compound & space group & system & method & remark & result \\
\hline
Si–C bond-breaking reaction of Si(OH)$_{3}$-CH$_{2}$Si(OH)$_{3}$ (a cluster modeling SiC or SiCO) with OH⁻ in water & - & associative attack at 1 molar etchant, with 3 more water molecules included explicitly & ωB97M-V/C-PCM//B3LYP-D4 & this method missed its lab check; the change with temperature is unreliable & decadic logarithm of the Eyring–Polanyi rate per bond in s⁻¹ at 80 °C with etchant at 1 mol dm⁻³ -1.3 \\
hydrolysis of the Si–Ge bond in the SiGe cluster model Si(GeH$_{3}$)F$_{2}$-GeH$_{3}$ by H2O in aqueous solution & - & in neat water with 3 additional explicit waters, associative route & r2SCAN-D4/SMD//B3LYP-D4 & this method missed its lab check & Gibbs free energy of the reactant complex relative to the separated reactants at 25 °C 20.3 kJ mol⁻¹; first transition-state Gibbs energy referenced to infinitely separated reactants (silicon–oxygen bond formation and 2 hydrogen transfers, 25 °C) 40.0 kJ mol⁻¹; free energy of intermediate 1 (adduct) at 25 °C with respect to the separated reactants 22.6 kJ mol⁻¹; Gibbs energy of the Si–Ge cleavage transition state (TS2) at 25 °C measured from the reactants at infinite separation 56.5 kJ mol⁻¹; relative Gibbs energy ΔG of INT2 (bond cleaved, incoming group bound to the central atom, 25 °C, separated reactants as zero) 33.2 kJ mol⁻¹; Gibbs free energy change from the separated reactants to the product complex at 25 °C -87.5 kJ mol⁻¹ \\
α-silicon nitride & - & substitutional phosphorus impurity at the silicon site, Wyckoff position 6c, coordinated by 4 N at an average distance of 1.73 Å & r2SCAN meta-GGA & - & P–N nearest-neighbour bond length for charge -1 1.67 Å; Δr(P) from the lattice site, q = -1 0.94 Å \\
surface reaction Al(CH$_{3}$)$_{3}$Br(ads) + ScBr$_{2}$(ads) → Al(CH$_{3}$)$_{2}$Br(ads) + Sc(CH$_{3}$)Br$_{2}$(ads) on Al/Sc-terminated Al$_{3}$Sc(111) & - & - & RPBE//rev-vdW-DF2 & an adsorbate has partly split; the saddle is only one stage's, and another may be higher; DFT didn't follow the whole path & energy barrier measured from the isolated adsorbed reactants 0.34 eV \\
atomic N adsorbed on bare Ir(111) & - & coverage 0.98 per nm² & r2SCAN+rVV10 & - & shortest adsorbate–surface N–Ir distance 1.94 Å \\
bare monoclinic-phase HfO$_{2}$ (-111) substrate & - & Si atom (bonded to N and 3 C; one of 2 alike) of intact adsorbed SiMe3(NHSiMe3), 0.76 nm⁻² coverage & HSE06 ΔSCF on r2SCAN+rVV10 geometries & its lab check passed, but had no case like this; at best metastable, as a reacted form is lower & Si 2p3/2 XPS peak position on a binding-energy scale zeroed at the adsorbate-free surface's vacuum level and calibrated with one measured line 106.42 eV \\
the reaction CCHCHCHC(C)CHC* → CCHC(C)CHCHCC* + H* on Ru(0001) precovered with 3.9 CO per nm² & - & 1.02 nm² cell & r2SCAN+rVV10//rev-vdW-DF2 & not checked against measurements & ΔE$_{rxn}$ (species adsorbed separately) 0.52 eV \\
amorphous InGaZnO4 (cooled at 3 K/ps) & - & In atom (bonded to 6 O at 2.09 to 2.32 Å), defect-free, quenched sample 5 & HSE06 on r2SCAN geometries & such values missed their lab check, which had only other elements; a learned potential made the glass & ¹¹⁵In quadrupolar coupling constant C_Q 153 MHz \\
isolated neutral Li–Kr atom pair & - & for the lowest state found, signed by the polarity of the krypton end & scalar-relativistic r2SCAN & - & dipole at 1.4 Å internuclear separation 3.62 D; dipole at 1.5 Å internuclear separation 3.76 D; dipole at 1.6 Å internuclear separation 3.86 D; dipole at 1.8 Å internuclear separation 3.99 D; dipole at 2 Å internuclear separation 3.95 D; dipole at 2.2 Å internuclear separation 3.76 D \\
GaAs (F-43m) with Se replacing 1.56% of the As atoms (3.4×10²⁰ cm⁻³) & - & periodic neutral impurities, r2SCAN lattice of the undoped host, spin-orbit coupling neglected & LAK on r2SCAN geometries & the same calculation in HSE06 missed its lab check & calculated energy gap change due to doping, between the band edges of host character -0.048 eV \\
polar Pca2₁ phase of Hf$_{0.5}$Zr$_{0.5}$O$_{2}$ with 3.12 cat.% Sr and compensating vacancies on 1.56% of O sites & - & (111) film, 0% biaxial strain, one Zr$_{16}$Hf$_{15}$SrO$_{63}$ SQS & DFT (PBEsol) & not checked against measurements & mean static relative permittivity at constant strain 24.5; through-thickness static dielectric constant at fixed strain 24.8; mean electronic dielectric constant 5.27; clamped static relative permittivity along a (long axis) 21.5; strain-clamped static dielectric constant ε$_{bb}$ 26.2; clamped static relative permittivity along the polar axis c 25.7 \\
bare Si(100) in the p(2×2) buckled-dimer reconstruction & - & N atom (bonded to 2 N) of intact adsorbed benzotriazole, 0.85 nm⁻² coverage & PBEsol ΔSCF on r2SCAN+rVV10 geometries & its lab check passed, but had no case like this; less sure, as electrons probably drifted into a level that the hole pulls down & N 1s XPS peak position on a binding-energy scale zeroed at the adsorbate-free surface's vacuum level and calibrated with one measured line 405.51 eV \\
gaseous CoCl2 & - & name: cobalt dichloride & ωB97M-V//ωB97X-D3(BJ) & - & ΔE$_{relax}$ (cation, neutral geometry → cation geometry) -0.10 eV; anion relaxation energy (E$_{relaxed}$ − E$_{neutral}$ geometry) -0.06 eV \\
clean copper (111) surface & - & reaction Mo(NMe2)4 → C8H23MoN4* + H* (by C-H scission; Mo(NMe2)4 = tetrakis(dimethylamido)molybdenum), 0.88 nm² supercell & optB88-vdW//r2SCAN+rVV10 & r2SCAN+rVV10 missed its lab check on barriers; crowded by its periodic images & E$_{TS}$ − E$_{IS}$, with the adsorbed state as initial state (IS) 0.78 eV; E$_{TS}$ relative to the separated reactants -0.63 eV \\
single Co adatom on the Mo_0.75Ni_0.25 top layer of Mo(110) & - & - & DFT (PBEsol) & the same calculation in r2SCAN+rVV10 missed its lab check on metal adatoms; the added element's arrangement is assumed & ΔE$_{ads}$ from the free atom (negative = exothermic) -5.229 eV \\
Ir-Al compound Ir$_{2}$Al$_{9}$ & P2$_{1}$/c, No. 14 & structure optimized with r2SCAN, axes chosen so that c > b > a & HSE06 hybrid DFT & - & ρλ product (constant mean free path, from the direction-averaged conductivity) 31.1 ×10⁻¹⁶ Ω m² \\
bare TiN(100) versus amorphous SiO2 with 4.1 OH per nm² & - & initial uptake of tetrakis(dimethylamido)molybdenum after the inhibitor butanethiol (100 Pa; a layer with a one-molecule gap in each cell wherever it stays), precursor at 10 Pa & transition-state theory on r2SCAN+rVV10 (no better than guessing on published processes) & this method missed its lab check on sticking probabilities; first steps on ideal surfaces, not a film's selectivity; one patch of a glass that a learned potential made; the slab has a lower form; this approach missed its lab check on selectivity; uptake on SiO2 may be too high; uptake on TiN(100) is rough & log10 of the uptake rate on TiN(100) over that on SiO$_{2}$ at 150 °C -48.4; log10 of the uptake rate on TiN(100) over that on SiO$_{2}$ at 250 °C -41.2; log10 of the uptake rate on TiN(100) over that on SiO$_{2}$ at 350 °C -36.3 \\
cristobalite-like germanium diselenide & I-42d, No. 122 & substitutional antimony impurity at the selenium site & G₀W₀@r2SCAN + r2SCAN+rVV10 relaxation energies & not converged with the cell's size; not checked against measurements & (1+/0) charge transition level above the VBM 0.93 eV; (0/1-) charge transition level above the VBM 1.78 eV \\
isolated neutral Cd–Os atom pair & - & lowest-energy electronic solution found, head-on encounter, energy as E$_{CM}$ & scalar-relativistic LDA & not checked against measurements & distance of closest approach at 300 eV 0.977 Å; distance of closest approach at 1000 eV 0.739 Å; distance of closest approach at 3000 eV 0.545 Å \\
cobalt & Fm-3m, No. 225 & F–vacancy complex, ferromagnetic, equilibrium vacancy concentration, HF and H$_{2}$ at 1 bar each, assuming no compound formation & r2SCAN on rescaled RPBE geometries & not checked against measurements; this functional tends to overestimate metals' moments & log₁₀ c$_{eq}$ (dissolved F atoms per host atom, T = 100 °C) -45.6; log₁₀ c$_{eq}$ (dissolved F atoms per host atom, T = 400 °C) -26.5; log₁₀ c$_{eq}$ (dissolved F atoms per host atom, T = 800 °C) -17.6 \\
sapphire (aluminium oxide) & - & zirconium–hydrogen defect pair (Zr$_{\mathrm{Al}}$–H$_{\mathrm{i}}$), charge -2, C3 symmetry, atom: the defect's H, with 1 Al and 1 Zr as neighbours & r2SCAN meta-GGA & - & valence angle ∠(Al–H–Zr) 180 ° \\
one Na atom on free-standing pristine monolayer 1T-PtSe2 & - & where it lands & r2SCAN+rVV10 & this method missed its lab check & distance of the atom from the monolayer mid-plane 3.33 Å \\
isolated neutral Sb–Hg atom pair & - & most stable electronic state found & scalar-relativistic r2SCAN & - & highest occupied one-electron energy level at an internuclear separation of 2.6 Å -4.65 eV; highest occupied one-electron energy level at an internuclear separation of 2.8 Å -4.85 eV; highest occupied one-electron energy level at an internuclear separation of 3 Å -5.04 eV \\
amorphous Ta2O5 with 4.7 OH per nm² & - & reaction O-H* + Hf(NMe2)4 → O-Hf(NMe2)3* + HNMe2 (Hf(NMe2)4 = tetrakis(dimethylamido)hafnium) at a full inhibitor layer of aniline (bound by aniline + OH* → C6H6N* + H2O; 3.9 per nm²), less one molecule per cell,, 1.27 nm² cell & r2SCAN+rVV10 & not checked against measurements; one patch of a glass that a learned potential made; the slab has a lower form & ΔE, separated reactants → adsorbed products -1.88 eV; overall reaction energy, separated reactants to separated products -1.37 eV \\
product complex of the gas-phase ligand exchange Pt(MeCp)(CH3)3 + AlH3 → PtH(CH3)3 + AlH2(MeCp) & - & singlet spin state & PBE0-D3(BJ)//ωB97X-D3(BJ) & not checked against measurements & H(298 K) − ΣH(free reactants, 298 K) -148.9 kJ mol⁻¹ \\
gaseous Hf(OMe)3 & - & name: trimethoxohafnium & binary-encounter-Bethe (BEB) theory on Hartree-Fock orbitals with an ωB97M-V threshold & not checked against measurements; Hartree-Fock's electronic state may differ from DFT's & total electron impact ionisation cross-section at 50 eV 15.9 Å²; total electron impact ionisation cross-section at 70 eV 17.2 Å²; total electron impact ionisation cross-section at 100 eV 17.1 Å²; total electron impact ionisation cross-section at 200 eV 14.0 Å²; total electron impact ionisation cross-section at 500 eV 8.46 Å²; total electron impact ionisation cross-section at 1000 eV 5.18 Å² \\
the aqueous cleavage of the Si-O bond of Si(CH3)(OH)2-OSi(OH)3 (a cluster model of a low-k organosilicate) by HF with H3O⁺ & - & 3 further explicit waters, etchant at 1 mol/L, its parts already together, associative path & ωB97M-V/SMD//B3LYP-D4 & this method missed its lab check; in ωB97M-V/SMD it lies below a neighboring minimum, so is no barrier from that side & Gibbs energy ΔG of transition state 3 (hydrogen transfer step) with respect to infinitely separated reactants at 25 °C 38.2 kJ mol⁻¹ \\
an O vacancy near the interface of amorphous Al2O3 on amorphous InGa3Zn2O8 & - & 5.0 Å into the amorphous InGa3Zn2O8 from interface 2, at a site bonded to 2 Ga + 2 Zn & TASK & one site in one model; the glass itself may hold the carrier; not converged with the cell's size; a lower structure may be missing; the same calculation in HSE06 missed its lab check & E$_{t}$ − E$_{v}$ (+2/0), a-InGa$_{3}$Zn$_{2}$O$_{8}$ 1.93 eV \\
gaseous GaH & - & name: gallium monohydride & binary-encounter-Bethe (BEB) theory on Hartree-Fock orbitals with an ωB97M-V threshold & not checked against measurements & total electron impact ionisation cross-section at 10 eV 0.434 Å²; total electron impact ionisation cross-section at 12 eV 0.969 Å²; total electron impact ionisation cross-section at 15 eV 1.67 Å²; total electron impact ionisation cross-section at 20 eV 2.71 Å²; total electron impact ionisation cross-section at 30 eV 3.71 Å²; total electron impact ionisation cross-section at 50 eV 4.25 Å² \\
an O vacancy near the interface of amorphous HfO2 on amorphous SiO2 & - & 0.8 Å into the amorphous SiO2 from interface 1, total charge +2, reaction: H in the O vacancy + H on a nearby anion → the vacancy + H2 & r2SCAN + harmonic transition-state theory & one path at one site in one model; an end point may not be fully relaxed; may include a change elsewhere in the stack; more than one step, with one saddle converged; the products have a lower arrangement; only H's modes are counted; no tunnelling; not checked against measurements & kinetic isotope effect on the reverse rate constant, k$_{H}$/k$_{D}$, at 125 °C 1.2; kinetic isotope effect on the reverse rate constant, k$_{H}$/k$_{D}$, at 400 °C 1.4 \\
adsorbate-free Al(111) & - & band of the Al-Cl stretch of Cl bonded to Al (one mode per cell) at the reacting site after the step HfCl4 → HfCl3* + Cl*, cell area 1.1 nm² & DFT (PBEsol) & not checked against measurements; the product may have lower forms & per-cell infrared absorption intensity for light polarized normal to the surface 11 km/mol \\
AlN(0001) with NH$_{2}$ (θ = 3/4) and NH$_{3}$ (θ = 1/4) coadsorbed on separate top-layer Al atoms & - & C atom (bonded to 3 H and C; one of 2 alike) of intact adsorbed AlMe2(OiPr), 1.00 nm⁻² coverage & HSE06 ΔSCF on r2SCAN+rVV10 geometries & its lab check passed, but had no case like this; the slab has an unscreened polarization field; the slab's own field lowers the top's lines by roughly 0.55 eV against the substrate's & C 1s XPS peak position on a binding-energy scale zeroed at the adsorbate-free surface's vacuum level and calibrated with one measured line 288.83 eV \\